First-principles data

1. HfZrO4 (Pc), Sr dopant on a Hf site paired with a N dopant on an O site, polar orthorhombic phase, Hf and Zr in alternate (001) planes, charge +2, at a 3-fold site of O, C1 symmetry, local vibrational mode: the 2nd highest of 2, an asymmetric O-N-O stretch: r2SCAN (remark: its lab check passed, but had no case like this) isotope shift of the harmonic wavenumber (¹⁵N in place of ¹⁴N at the defect's N) -20.4 cm-1
2. hexagonal La2O3, C dopant on a La site, charge +1, at a 4-fold site of O, 4-fold site of O and a 4-fold site of O, C1 symmetry, local vibrational mode: the 4th highest of 6: r2SCAN (remark: its lab check passed, but had no case like this; the structure may be metastable in r2SCAN) isotope shift of the harmonic wavenumber (¹³C in place of ¹²C at the defect's C) -25.8 cm-1
3. 2H-WSe2 (P6_3/mmc), N dopant on a Se site, 2H polytype, at the measured lattice, charge 0, C3v symmetry, local vibrational mode: the highest of 3: r2SCAN isotope shift of the harmonic wavenumber (¹⁵N in place of ¹⁴N at the defect's N) -18.8 cm-1
4. CaF2 (Fm-3m), O on F's site next to interstitial F, charge 0, C3v symmetry, local vibrational mode: the only one found about its light atoms, mainly a stretch of F-O: r2SCAN (remark: the ground state's spin is unsure; the defect has a further local mode, which wasn't calculated) isotope shift of the harmonic wavenumber (¹⁸O in place of ¹⁶O at the defect's O) -27.7 cm-1
5. monoclinic Ga2O3, H interstitial paired with a Zr dopant on a Ga site, charge 0, at a 6-fold site of Ga, Cs symmetry, local vibrational mode: the 2nd highest of 3: r2SCAN isotope shift of the harmonic wavenumber (D in place of the defect's H) -338.9 cm-1, harmonic H/D wavenumber ratio (D in place of the defect's H) 1.351, isotope shift of the harmonic wavenumber (¹⁸O in place of ¹⁶O at an O 2.25 Å from the defect's H) -3.3 cm-1
6. 2H-WS2 (P6_3/mmc), Ta dopant on a W site paired with a N dopant on a S site, 2H polytype, at the measured lattice, charge -1, Cs symmetry, local vibrational mode: the 2nd highest of 4, mainly a stretch of Ta-N: r2SCAN isotope shift of the harmonic wavenumber (¹⁵N in place of ¹⁴N at the defect's N) -19.5 cm-1
7. AlN, Mg dopant on an Al site paired with a B dopant on an Al site, charge 0, Cs symmetry, local vibrational mode: the 2nd highest of 3: r2SCAN (remark: may lie within the host's longitudinal optical band) isotope shift of the harmonic wavenumber (¹⁰B in place of ¹¹B at the defect's B) 24.3 cm-1
8. GaAs, As vacancy paired with a N dopant on an As site, charge +3, Cs symmetry, local vibrational mode: the highest of 3, mainly a stretch of Ga-N: r2SCAN isotope shift of the harmonic wavenumber (¹⁵N in place of ¹⁴N at the defect's N) -16.5 cm-1
9. 4H-SiC, Mg dopant on a Si site, 4H polytype, charge +1, C3v symmetry, local vibrational mode: the 3rd highest of 3, mostly of atoms other than the defect's Mg, in a phonon gap: r2SCAN (remark: its lab check passed, but had no case like this) isotope shift of the harmonic wavenumber (²⁶Mg in place of ²⁴Mg at the defect's Mg) -0.7 cm-1
10. c-BAs, H interstitial, charge -1, C3v symmetry, local vibrational mode: the 2nd highest of 4, a bend or wag of H across its bond to B, 2-fold degenerate: r2SCAN isotope shift of the harmonic wavenumber (D in place of the defect's H) -335.0 cm-1, harmonic H/D wavenumber ratio (D in place of the defect's H) 1.390
11. BN (F-43m), H interstitial paired with a B vacancy, charge -2, C3v symmetry, local vibrational mode: the only one, mainly a stretch of N-H: r2SCAN isotope shift of the harmonic wavenumber (D in place of the defect's H) -767.6 cm-1, harmonic H/D wavenumber ratio (D in place of the defect's H) 1.365, isotope shift of the harmonic wavenumber (¹⁵N in place of ¹⁴N at an N 1.05 Å from the defect's H) -6.2 cm-1
12. GaN, Sn dopant on a Ga site paired with a Li dopant on a Ga site, charge -1, Cs symmetry, local vibrational mode: the 9th highest of 9, in a phonon gap: r2SCAN (remark: its lab check passed, but had no case like this) isotope shift of the harmonic wavenumber (⁶Li in place of ⁷Li at the defect's Li) 10.0 cm-1, isotope shift of the harmonic wavenumber (¹⁵N in place of ¹⁴N at an N 2.03 Å from the defect's Li) -3.1 cm-1
13. ferroelectric orthorhombic HfO2, H interstitial paired with a La dopant on a Hf site, charge -2, C1 symmetry, local vibrational mode: the 3rd highest of 3: r2SCAN isotope shift of the harmonic wavenumber (D in place of the defect's H) -299.2 cm-1, harmonic H/D wavenumber ratio (D in place of the defect's H) 1.350, isotope shift of the harmonic wavenumber (¹⁸O in place of ¹⁶O at an O 2.21 Å from the defect's H) -1.9 cm-1
14. cubic Sc2O3, H interstitial paired with a F dopant on an O site, charge 0, C1 symmetry, local vibrational mode: the 2nd highest of 3: r2SCAN isotope shift of the harmonic wavenumber (D in place of the defect's H) -348.8 cm-1, harmonic H/D wavenumber ratio (D in place of the defect's H) 1.388
15. Ge, H interstitial paired with a Bi substitutional, at the measured lattice, charge 0, C3v symmetry, local vibrational mode: the 2nd highest of 2, a bend or wag of H across its bond to Ge, 2-fold degenerate: r2SCAN (remark: the cell may be too small) isotope shift of the harmonic wavenumber (D in place of the defect's H) -216.4 cm-1, harmonic H/D wavenumber ratio (D in place of the defect's H) 1.410
16. cubic In2O3, O self-interstitial paired with a Mo dopant on an In site, charge 0, C1 symmetry, local vibrational mode: the 3rd highest of 6, mostly of atoms other than the defect's O: r2SCAN (remark: its lab check passed, but had no case like this) isotope shift of the harmonic wavenumber (¹⁸O in place of ¹⁶O at the defect's O) -3.2 cm-1
17. GaP, H interstitial paired with the H interstitial, charge 0, D2d symmetry, local vibrational mode: the 2nd highest of 3, mainly a rattling of the whole H2 molecule, 2-fold degenerate: r2SCAN isotope shift of the harmonic wavenumber (D in place of H at both of the defect's H) -230.1 cm-1, harmonic H/D wavenumber ratio (D in place of H at both of the defect's H) 1.400
18. alpha-Al2O3, C dopant on an Al site paired with a C dopant on an Al site, charge +4, Ci symmetry, local vibrational mode: the 5th highest of 6, mostly of atoms other than the defect's C and C: r2SCAN (remark: its lab check passed, but had no case like this) isotope shift of the harmonic wavenumber (¹³C in place of ¹²C at both of the defect's C) -1.2 cm-1